Calculated properties

Compound, Symmetry, Case, Functional, Remark, Result
the reaction 4 Rh(s) + Si2H6(g) → 2 Rh2Si(s) + 3 H2(g), -, -, rev-vdW-DF2, not checked against measurements, "electronic energy change of the reaction, ΔE -4.72 eV; Gibbs reaction energy at 200 °C, all gases at 1 bar each -5.75 eV; Gibbs reaction energy at 300 °C, all gases at 1 bar each -5.93 eV; Gibbs reaction energy at 400 °C, all gases at 1 bar each -6.13 eV"
"bare, unpassivated (10-10) AlN", -, "surface N atom (bonded to 2 Al, and to W of the adsorbate; 0.2 Å above the adsorbate-free surface's top heavy atom; one of 2 alike) beside reacted WF6 (split into F4W (on Al and N) and 2 × F (on Al)), areal coverage of 1.08 per square nanometer", r2SCAN+rVV10, other products may be lower, smallest bonded N–Al distance 1.90 angstrom; length of the longest nitrogen–aluminum bond 1.95 angstrom; distance from surface N to the bonded W atom of the adsorbate 1.85 angstrom
gas-phase reaction Sn(CF3)4 → Sn(CF3)3 + CF3, -, -, r2SCAN-D4//PBE0-D3(BJ), -, reaction enthalpy for bond cleavage at 298 K 226.9 kJ mol⁻¹
Zr substituting for Hf at the 180° domain wall on (100) in ferroelectric orthorhombic (Pca2_1) HfO2, -, "tetragonal order parameter of equal sign on both sides, polar layers in registry, charge q = 0, defect at (0.5, 0, 0.5) referred to the nonpolar parent cell, 51 Å² of wall per defect, wall moves by O shifting within its tetrahedral cation cage", PBEsol on r2SCAN+rVV10 geometries, not checked against measurements; the fixed cell favours places midway through a step; depends on the cell's width, "Ea for the wall step through the defect, easier direction 0.302 eV; energy barrier for the DW to step through the point defect, hard direction of motion 0.302 eV; overall migration barrier of the domain wall past the defect in the easier direction 0.324 eV; overall activation energy for the domain wall to cross the defect, harder direction 0.324 eV"
a-InGaZnO (In:Ga:Zn = 1:1:4), -, "O atom (bonded to 2 In and 2 Zn; to 1 In, 1 Ga and 2 Zn without the defect; 3.32 Å from the defect) at interstitial H (charge -1; as a hydroxyl; nearest metals Ga at 2.5 Å, In at 2.5 Å, In at 2.6 Å, In at 2.7 Å and Zn at 2.8 Å)", r²SCAN, "not checked against measurements; a learned potential made the glass; it may ionize in a larger cell; metals trap two of the electrons, and in HSE06 such forms are almost never as stable as charge +1; includes a lasting rearrangement of the glass; without the cell's charged background, about 0.2 eV higher per unit of positive charge; with the core hole its sign may differ", "initial-state ΔBE(O 1s) vs. the O mean in the defect-free film -0.16 eV; O 1s BE shift (initial state only, same atom, defective minus pristine) -0.24 eV"
Cu(111) with 1/4 ML of substitutional W in the topmost layer, -, -, PBEsol, the added element's arrangement is assumed, work function Φ 4.82 eV
Ti at the Σ9 symmetric tilt GB in bcc Mo with boundary plane (114) and tilt axis [1-10], -, solute coverage 1.19 atoms/nm², r²SCAN, this method missed its lab check, "strongest-binding-site segregation energy, relative to the most stable site in bulk Mo (negative if bound) -0.26 eV"
RuAl(100) surface, #221, outer planes as cut: Ru/Al/Ru/Al at depths of 0.0/1.5/3.0/4.5 Å, r2SCAN+rVV10//rev-vdW-DF2, not checked against measurements, work function Φ 4.27 eV
dissociative electron capture by BaCl to give Ba + Cl⁻ in the gas phase, -, -, PBE0-D3(BJ)//ωB97X-D3(BJ), not checked against measurements, thermochemical threshold Eth(0 K) 1.25 eV
vacant O site in amorphous In–Ga–Zn oxide (In:Ga:Zn = 3:1:2), -, "sample #7 (168 atoms), Fermi level at the CBM, relative to ½O2", HSE06, a learned potential made the glass; not checked against measurements, minimum formation energy among the sites for charge +2 1.36 eV; minimum formation energy among the sites for charge 0 2.68 eV
MoS2 monolayer, -, "one impact of a neutral 15 eV Ar atom, arriving at 90° to the surface plane, directed at a point 0.1 Å from the center of the broadest gap among the uppermost atoms, line of approach 1.73 and 1.87 Å from two top sulfur atoms, target at 0 K, depths beneath the host's outermost atom, negative toward the vacuum", r2SCAN molecular dynamics, "one trajectory, not a mean", projectile depth after 1.3 fs -3.29 angstrom; projectile depth after 8.9 fs -2.64 angstrom; projectile depth after 16.7 fs -1.99 angstrom; projectile depth after 25 fs -1.35 angstrom; projectile depth after 33.2 fs -0.85 angstrom; projectile depth after 39 fs -0.62 angstrom
reaction CO* → C* + O* on Si-terminated MnP-type RhSi(011) (axes b < a < c), -, -, optB88-vdW//rev-vdW-DF2, not checked against measurements, "reaction energy E_rxn, non-interacting separate adsorbates 1.50 eV"
an O vacancy near the interface of amorphous HfO2 on amorphous Al2O3, -, "1.9 Å into the amorphous HfO2 from interface 1, total charge +1, reaction: H in the O vacancy → the vacancy + H on a nearby anion", r2SCAN + harmonic transition-state theory, one path at one site in one model; only H's modes are counted; no tunnelling; not checked against measurements, "KIE (kH/kD) of the forward reaction at 125 °C 1.1; KIE (kH/kD) of the forward reaction at 400 °C 1.3; ratio of reverse rate constants for H and D, kr(H)/kr(D), at 125 °C 3.3; ratio of reverse rate constants for H and D, kr(H)/kr(D), at 400 °C 2.3"
clean Ru(0001), -, "reaction [C2H3O2]* + Ru(dmbd)(CO)3 → [C2H3O2]Ru(dmbd)(CO)2* + CO (Ru(dmbd)(CO)3 = tricarbonyl(2,3-dimethylbutadiene)ruthenium) at a full inhibitor layer of acetic acid (bound by AcOH → C2H3O2* + ½ H2; 7.6 per nm²), less one molecule per cell,, 10 Pa gas pressure, 1.57 nm² cell", transition-state theory on rev-vdW-DF2//r2SCAN+rVV10, "not checked against measurements; from a constrained structure, not a true saddle; the true top may be higher; with estimated vibrations", "log₁₀ of the net reaction rate per surface site (s⁻¹) at 150 °C, side reactions ignored -30.1; log₁₀ of the net reaction rate per surface site (s⁻¹) at 250 °C, side reactions ignored -24.9; log₁₀ of the net reaction rate per surface site (s⁻¹) at 350 °C, side reactions ignored -21.3"
gas-phase reaction Ga(triaz) → Ga + triaz, -, "triaz: 1,3-diisopropyltriazenido", a collision-limit estimate on ωB97M(2)//PBE0-D3(BJ), not checked against measurements, "log10(k∞,max/s⁻¹) at 200 °C -20.8; log10(k∞,max/s⁻¹) at 300 °C -14.2; log10(k∞,max/s⁻¹) at 400 °C -9.6"
Ga dangling bond back-bonded to three N atoms near the interface of SiO2 on the polar faces of GaN, -, "0.7 Å into the GaN from interface 1, the Ga face, (0001), of GaN against SiO2, total charge 0, reaction: Ga-H + H2O → Ga-OH + H2", HISS, one path at one site in one model; an end point may not be fully relaxed; the path dips below its end; not checked against measurements, relative energy of the final state (zero = neutral passivated site alone + H2O gas) 0.60 eV
gaseous SiF(OMe)2, -, name: fluorodimethoxosilicon, CCSD(T)//ωB97X-D3(BJ), not checked against measurements, vertical ionization energy 8.41 eV; adiabatic ionization potential 6.84 eV; vertical electron affinity 0.83 eV; adiabatic electron affinity EA_ad 1.71 eV; negative-ion vertical detachment energy 2.60 eV
amorphous InGaZnO4 of low density (4.75 g/cm³), -, "Ga atom (bonded to 4 O; 2.51 Å from the defect) at interstitial H (charge +1; as a hydroxyl; nearest metals Ga at 2.5 Å, Ga at 2.5 Å, Zn at 2.6 Å, In at 2.9 Å and In at 3.2 Å)", r²SCAN, such values missed their lab check; a learned potential made the glass; the structure isn't a minimum in HSE06, C_Q(⁷¹Ga) 16.1 MHz; EFG asymmetry parameter η 0.62
α-cristobalite SiO2(101) slab bearing 4.9 NH2 per square nanometer of surface, -, "band of the scissor of NH2 bonded to Si (7 modes per cell) at the reacting site before the step N-H* + HfCl4 → N-HfCl3* + HCl, lateral cell size 1.6 nm²", r2SCAN+rVV10, such values missed their lab check in r2SCAN+rVV10; one of several forms of this termination, position of the band's lowest-lying mode in the harmonic approximation 1561 cm⁻¹; maximum harmonic wavenumber among the band's modes 1597 cm⁻¹
Cu2O(100) with 5.6 bridging OH/nm² (model of native copper oxide), -, "reaction C4H12NOSi* + H2O → C4H13NOSi + OH* at a full inhibitor layer of bis(dimethylamino)dimethylsilane (bound by SiMe2(NMe2)2 + H* → SiC4H12N* + C2H7N; 1.4 per nm²), 10 Pa gas pressure, 1.43 nm² cell", transition-state theory on HSE06-D3(BJ)//r2SCAN+rVV10, r2SCAN+rVV10 missed its lab check on layers' densities and losses; the saddle may be that of another motion, "Arrhenius activation energy Ea with the adsorbed state as initial state, T = 250 °C 1.85 eV; base-10 logarithm of the unimolecular rate constant from the adsorbed state in s⁻¹ at 250 °C -4.5; log10 kr (reverse reaction, kr in s⁻¹) at 250 °C 12.4; log10 of the reaction probability per surface collision at 250 °C -16.4"
CH3CH* → CH3* + CH* on W(110), -, -, rev-vdW-DF2, -, "breaking C–C bond length in the transition state 2.05 angstrom; imaginary frequency of the transition state (magnitude, rigid slab) 525 cm⁻¹; net Bader charge on the adsorbate in the activated complex -0.97 e; ZPE correction to Ea,fwd -0.07 eV"
gas-phase ion-pair formation e⁻ + GaMe(OMe) → Ga(OMe)⁺ + CH3⁻ + e⁻, -, -, r2SCAN-D4//ωB97X-D3(BJ), not checked against measurements, thermochemical threshold Eth(0 K) 9.99 eV
2H-MoTe2, P63/mmc, "In on Mo's site, with the pure elements as reservoirs", rev-vdW-DF2 with HSE06 band edges, not checked against measurements, formation energy with the Fermi level at midgap 3.03 eV; defect charge state q (EF at midgap) -1 e
CpH adsorbed on N-terminated ε-TaN(10-11), -, -, r2SCAN+rVV10//rev-vdW-DF2, the same calculation in rev-vdW-DF2 missed its lab check, adsorption energy ΔE_ads (exothermic negative) -3.07 eV; formation energy ΔEf with respect to gaseous CH4 and H2 3.70 eV
W + Pb system (two neutral atoms in free space), -, "lowest state identified, spin-unrestricted SCF", scalar-relativistic LDA, unlike r2SCAN's, number of excess majority-spin electrons at a distance of 1.2 Å 0.00; number of excess majority-spin electrons at a distance of 2.2 Å 2
carbon at the coherent interface between copper (111) and bilayer hexagonal BN, -, "interfacial solute density of one atom per 0.66 nm², 1:1 surface cells in coincidence at 0°, BN side strained by 0.7% and 0.7%", rev-vdW-DF2, "the same calculation in r2SCAN missed its lab check; an idealized interface, with no sites tried inside the BN; includes a transfer of charge that parted faces wouldn't have", "free-surface minus interface segregation energy per solute atom (Rice-Wang, negative = embrittling), with the solute on the BN fracture surface 4.19 eV"
F-terminated wurtzite ZnO(10-10) with 11.9 F/nm², -, "reaction Zn(CH3)* + F* → Zn vacancy + ZnF(CH3)(g) at a top Zn atom (originally bonded to 4 F and 1 O), lateral cell area of 1.34 nm²", ωB97M-V//r2SCAN+rVV10, "not checked against measurements; the surface is metastable, as it has a lower form", energy change on desorption of the etch product 1.81 eV
Cl⁻ production by DEA to gas-phase TeCl(SH) with Te(SH) as the neutral fragment, -, -, B2GP-PLYP-D3(BJ)//ωB97X-D3(BJ), not checked against measurements, thermochemical threshold Eth(0 K) -0.99 eV
HfSiO4, I41/amd, "vacancy of O, charge +1, spin 1/2, about Cs symmetry, nucleus: Hf with 7 O at 2.02 to 2.26 Å, 3.74 Å from the atom with the most spin", r2SCAN on HSE06 geometries, this charge is never the stable one, spin density integrated over the atom's Voronoi cell 0.069 electrons
N2 adsorbed on bare β-Ga2O3(010), -, "coverage 0.73 per nm², intact", r2SCAN+rVV10, "the surface is metastable, as it has a lower form", net charge of the adsorbed species by Bader partitioning 0.02 e; E_vac(after adsorption) − E_vac(before adsorption) -0.26 eV
SiH3Br* → SiH3* + Br* on the Si-terminated tetragonal MoSi2(112) surface, -, -, optB88-vdW//rev-vdW-DF2, not checked against measurements, "reaction energy E_rxn, non-interacting separate adsorbates -1.22 eV"
prereactive complex in the gas-phase abstraction reaction of Cl atoms with SiH3N(CH3)2 forming SiH3N(CH2)(CH3) and HCl, -, doublet spin state, ωB97M-V//ωB97X-D3(BJ), not checked against measurements, enthalpy relative to the separated reactants at 298 K -83.5 kJ mol⁻¹